Simulation summary

* HCHO* → CH2* + O* on Ir(111) precovered with 7.8 CO/nm², slab cell with a surface area of 1.03 nm²: r2SCAN+rVV10//rev-vdW-DF2 (remark: the same calculation in rev-vdW-DF2 missed its lab check on clean surfaces' barriers; the layer rearranges into a higher form than its reference, and a lower one may exist) activation energy from the adsorbed reactant 1.14 eV, Ea,rev (from separately adsorbed products) 1.11 eV, apparent activation energy relative to the gas-phase reactant 0.19 eV, change in apparent activation energy relative to the clean surface, both measured from the gas phase 0.49 eV
* low quartz (silica), beryllium replacing silicon, charge -1, spin 1/2, about C1 symmetry, nucleus: O with 2 Si at 1.61 to 1.62 Å, 2.66 Å from the atom with the most spin: HSE06 p-orbital spin population in the atom's PAW sphere 0.009 electrons
* reaction Rh(hfac)(CO)2* → Rh(hfac)(CO)* + CO* on Rh(111) precovered with 5.7 NH per nm², 1.57 nm² cell, hfac: hexafluoroacetylacetonate: rev-vdW-DF2 (remark: this method missed its lab check on clean surfaces' barriers) activation energy from the adsorbed reactant 0.32 eV, apparent activation energy relative to the gas-phase reactant -2.44 eV, change in apparent activation energy relative to the clean surface, both measured from the gas phase 0.54 eV
* indium zinc oxide (amorphous, 5 In per 1 Zn), O atom (bonded to 3 In and 1 Zn; 3.55 Å from the defect) at an O vacancy (charge 0; the missing O was bonded to 3 In; nearest metals In at 1.6 Å, In at 1.7 Å, In at 2.0 Å and In at 3.8 Å): r2SCAN (remark: not checked against measurements; a learned potential made the glass; with the core hole its sign may differ) initial-state O 1s core-level binding energy shift relative to the O average in the defect-free film 0.06 eV, O 1s binding energy shift in the initial-state approximation, relative to the same atom without the defect 0.11 eV
* isolated Co(ads) on biaxially strained Cu(111) (ε = −3%, compressive): r2SCAN+rVV10 (remark: this method missed its lab check on metal adatoms) adsorption energy relative to the free atom (negative = bound) -3.141 eV
* bare (100) facet of CaO, reaction Ca(OCH3)* + CH3OH(g) → Ca(OCH3)2* + H* (on O) at a top Ca atom (originally bonded to 5 O), 1.37 nm² slab cell: r2SCAN+rVV10 (remark: not checked against measurements) ΔE_rxn for the ligand-uptake step -1.19 eV
* missing O atom with F added, near the boundary of amorphous SiO2 on amorphous InGaZnO4, within non-crystalline InGaZnO4, 0.7 Å from interface no. 2: HSE06 (remark: one site in one model; a lower structure may be missing; not checked against measurements) binding energy (positive if bound) relative to interstitial F 3.8 Å into the amorphous SiO2, Fermi level at the VBM of amorphous InGaZnO4 2.26 eV
* Ru(0001) (clean surface), ordered monolayer of the sulfonic acid C10H5F17O3S (R-SO3H → RSO3* + ½ H2, R = 1H,1H,2H,2H-perfluorodecyl), grafting density 3.17 molecules/nm², 2 per simulation cell: optB88-vdW on rev-vdW-DF2 geometries (remark: not checked against measurements) SAM formation energy per molecule vs the unfunctionalized surface and gas-phase precursor (negative if exothermic) -2.99 eV
* In-Ga-Zn oxide (amorphous, 1:3:6 metal atomic ratio), metal with a share of the trapped electrons at an O vacancy holding one H (charge -1; with two electrons trapped on metals): HSE06 on r2SCAN geometries (remark: such values missed their lab check, which had only other elements; a learned potential made the glass; most sites may ionize in a larger cell; some sites aren't minima in HSE06; some sites include a lasting rearrangement of the glass; most sites are probably less stable than at charge +1) unsigned ¹¹⁵In QCC (C_Q), avg. of 8 In sites 292 MHz, unsigned quadrupolar coupling C_Q of the ¹¹⁵In nucleus, lowest value among 8 sites where the species is In 166 MHz, maximum magnitude of the ¹¹⁵In quadrupolar coupling constant C_Q over 8 In sites 389 MHz, 1σ scatter of absolute ¹¹⁵In C_Q values over 8 sites occupied by In 81 MHz
* substitutional Hf on the Ta site 0.6 Å below the N-terminated ε-TaN(10-11) surface: BEEF-vdW on rescaled rev-vdW-DF2 geometries (remark: the same calculation in rev-vdW-DF2 missed its lab check on pure metals) substitution energy E_sub (Hf on the Ta site, elemental solid reference states) -1.37 eV, energy of segregation from the corresponding site 3.7 Å deep to this site (negative if favorable) -0.11 eV
* amorphous HfO2 with 6.7 OH per nm², surface O atom (bonded to H and Hf, and to Mo of the adsorbate; 0.1 Å below the adsorbate-free surface's top heavy atom; one of 2 alike) beside intact adsorbed Mo(NMe2)4, coverage 0.84 per nm²: HSE06 ΔSCF on r2SCAN+rVV10 geometries (remark: its lab check passed, but had no case like this; one small patch, and a learned potential made the glass; a lower magnetic state wasn't used; at best metastable, as a reacted form is lower) O 1s binding energy (referenced to the vacuum level of the adsorbate-free surface, calibrated to one measured line) 536.02 eV, O 1s relative binding energy (substrate line set to zero) 1.67 eV
* amorphous In-Ga-Zn oxide (In:Ga:Zn = 1:1:2), Ga atom (bonded to 4 O; 3.25 Å from the defect) at an O vacancy holding one H (charge -1; as H on metal; the missing O was bonded to 2 In and 2 Zn; nearest metals Zn at 1.9 Å, In at 2.1 Å, Zn at 2.7 Å, In at 3.0 Å and Ga at 3.2 Å): r2SCAN (remark: not checked against measurements; a learned potential made the glass; metals trap two of the electrons, and in HSE06 such forms are almost never as stable as charge +1; without the cell's charged background, about 0.2 eV higher per unit of positive charge; with the core hole its sign may differ) initial-state Ga 1s core-level binding energy shift relative to the Ga average in the defect-free film 0.12 eV, Ga 1s binding energy shift in the initial-state approximation, relative to the same atom without the defect 0.20 eV
* adsorbate-free W (110) facet, surface W atom (bonded to 10 W, and to O of the adsorbate; 0.1 Å above the adsorbate-free surface's top heavy atom; one of 3 alike) beside intact adsorbed CF3COOH, adsorbed at a surface density of 0.88 × 10¹⁴ per cm²: r2SCAN+rVV10 length of the shortest tungsten–tungsten bond 2.69 angstrom, d_max(W–W) 3.20 angstrom, distance from surface W to the bonded O atom of the adsorbate 2.23 angstrom
* adsorbate-free Mo (110) facet, C atom (in C4H12N2Ti; bonded to 3 H and N; C-N 1.46 Å; one of 3 alike) of the adsorbed product of the step Ti(NMe2)3* → Ti(NMe2)2* + NMe2* (earlier: Ti(NMe2)4 dissociates at its bond to NMe2), adsorbed at a surface density of 0.89 × 10¹⁴ per cm²: r2SCAN ΔSCF on r2SCAN+rVV10 geometries (remark: its lab check passed, but had no case like this; the product may have lower forms) C 1s core-level binding energy relative to EF (calibrated against one experimental peak) 285.55 eV
* dissociation of adsorbed CH3N into adsorbed CH3 and N on Ni/Si-terminated NiSi(010) (b < a < c setting): harmonic transition-state theory on optB88-vdW//rev-vdW-DF2 (remark: the same calculation in rev-vdW-DF2 missed its lab check on barriers) log10 of the forward rate constant in s⁻¹ at 200 °C -4.3, log10 of the forward rate constant in s⁻¹ at 300 °C -1.2, log10 of the forward rate constant in s⁻¹ at 400 °C 0.9, log10 of the reverse rate constant in s⁻¹ at 300 °C, per site at unit coverages -5.7
* monoclinic zirconia, magnesium replacing zirconium paired with tantalum replacing zirconium, charge -2, spin 1/2, about C1 symmetry, nucleus: O with 1 Zr at 1.98 Å, 1 Ta at 2.00 Å and 1 Mg at 2.16 Å, 2.0 Å from the atom with the most spin: r2SCAN on HSE06 geometries (remark: in a test radical the isotropic part was over 25% off the all-electron value) isotropic ¹⁷O hyperfine constant A_iso 2.58 MHz, anisotropic ¹⁷O hyperfine coupling constant b (A∥ = a + 2b) -1.90 MHz
* gaseous 2-C5F8, name: octafluoro-2-pentyne: binary-encounter-Bethe (BEB) theory on G0W0 levels//ωB97X-D3(BJ) (remark: not checked against measurements) Maxwellian electron-impact ionization rate coefficient at Te = 2 eV 5.5e-17 m³/s, Maxwellian electron-impact ionization rate coefficient at Te = 3 eV 7.8e-16 m³/s, Maxwellian electron-impact ionization rate coefficient at Te = 5 eV 8.3e-15 m³/s, Maxwellian electron-impact ionization rate coefficient at Te = 10 eV 6.6e-14 m³/s
* 4H-silicon carbide, magnesium replacing silicon paired with a silicon antisite on the carbon site, 4H polytype, charge +3, spin 1/2, on the quasi-cubic site of C and the quasi-cubic site of Si, about Cs symmetry, nucleus: Si with 3 C at 1.83 to 1.91 Å and 1 Mg at 2.37 Å, with the most spin, mean of 2 alike: DD-PBE0 on HSE06 geometries (remark: the isotropic part lacks core polarization) ²⁹Si Fermi contact term -125 MHz, A_dip(²⁹Si) (A∥ = A_iso + 2A_dip) -36.8 MHz
* aqueous Al-O scission with HF as the etching species (Al(OH)F(H2O)-OAl(OH)2(H2O) cluster for Al2O3), pathway with the entering group first bound to the metal, at 1 M etchant with 3 more explicit waters: PBE0-D3(BJ)/SMD//B3LYP-D4 (remark: this method missed its lab check; the metal has fewer neighbors than in many solids, so may react far more easily than its film; the metal may hold too few waters; ωB97M-V's barriers on metals are below measured ones; forms with a further bridge, which can be much lower, were left out) activation free energy at 25 °C (largest rise from the reactants or any earlier minimum) 47.2 kJ mol⁻¹, log₁₀(k_TST/s⁻¹) per bond (25 °C, [etchant] = 1 M) 4.5
* stibnite antimony trisulfide, bismuth replacing sulfur, Wyckoff position 4c, coordinated by 3 Sb at an average distance of 2.75 Å: r2SCAN+rVV10 with HSE06 band edges (remark: a charge may not be stable; this method missed its lab check) maximum stable charge state 7 e
* titanium monosilicide (TiSi) (space group Pnma), freestanding (100) thin film (t = 1.95 nm), [001] transport at 300 K, 24 atomic layers, two Ti-terminated surfaces with an as-cut outer Ti–Si interlayer distance of 0.86 Å: PBEsol on rescaled r2SCAN geometries (remark: not checked against measurements; very sensitive to the Fermi level) ballistic electrical conductance per unit width with a rigid -0.2 eV shift of the Fermi level 7.99 G₀/nm, ballistic electrical conductance per unit width with a rigid -0.1 eV shift of the Fermi level 5.96 G₀/nm, ballistic electrical conductance per unit width with a rigid +0.1 eV shift of the Fermi level 7.72 G₀/nm, ballistic electrical conductance per unit width with a rigid +0.2 eV shift of the Fermi level 7.55 G₀/nm
* 2H-molybdenum diselenide (space group P6_3/mmc), platinum replacing molybdenum, chemical potentials referenced to the elemental phases: HSE06 (remark: a hybrid suits this metal reservoir poorly; not checked against measurements) defect formation energy with EF halfway between the VBM and CBM 3.80 eV, most stable charge state with the Fermi level at midgap -1 e, formation energy at the VBM for charge state +1 3.68 eV, formation energy at the VBM for charge state 0 3.82 eV, formation energy at the VBM for charge state -1 4.50 eV, formation energy at the VBM for charge state -2 5.76 eV
* disilicon dinitride oxide (Si2N2O) (space group Cmc2_1), boron replacing silicon paired with a vacancy on the oxygen sublattice, most favourable atomic arrangement for each defect charge: HSE06 (remark: the supercell may bias an open shell's anisotropy; not checked against measurements) CTL (+1/0) referenced to the valence band edge, cell volume changed hydrostatically by -1.5% 2.815 eV, CTL (+1/0) referenced to the valence band edge, cell volume changed hydrostatically by +1.5% 2.833 eV, Fermi level above EV at which the stable charge state changes between +1 and 0, with -2% biaxial strain in the (001) plane 2.865 eV, Fermi level above EV at which the stable charge state changes between +1 and 0, with +2% biaxial strain in the (001) plane 2.845 eV, thermodynamic transition level ε(+1/0) relative to the valence band maximum, uniaxial stress along [100] giving -1% strain 2.857 eV, thermodynamic transition level ε(+1/0) relative to the valence band maximum, uniaxial stress along [100] giving +1% strain 2.782 eV
* Ca2CdPt2 (space group Immm): r2SCAN (remark: not checked against measurements) Sharvin conductance per unit area through the (001) plane 0.362 ×10¹⁵ S/m², Sharvin conductance per unit area through the (100) plane 0.569 ×10¹⁵ S/m², Sharvin conductance per unit area through the (010) plane 0.537 ×10¹⁵ S/m², Sharvin conductance per unit area through the (110) plane 0.574 ×10¹⁵ S/m², Sharvin conductance per unit area through the (101) plane 0.565 ×10¹⁵ S/m², Sharvin conductance per unit area through the (011) plane 0.500 ×10¹⁵ S/m²